- low-density amorphous InGaZnO4 (5.24 g/cm³), O atom (neighbours Zn at 1.95 Å (which has 4 O), Zn at 1.98 Å (4 O), In at 2.09 Å (5 O), In at 2.24 Å (6 O)), defect-free quenched configuration #6, spectral broadening 1 eV, measured ZnO peak used as the energy calibration standard: LAK with a full core hole on r2SCAN geometries (remark: such values missed their lab check; a learned potential made the glass) rising-edge energy at 0.25 Mb in the O K-edge absorption spectrum 531.85 eV, E_centroid (O K-edge XAS, 528–548 eV) 538.50 eV, energy of the 1st of 2 peaks in the oxygen K-edge X-ray absorption spectrum 534.7 eV, O K-edge XAS peak position (peak 2 of 2) 538.2 eV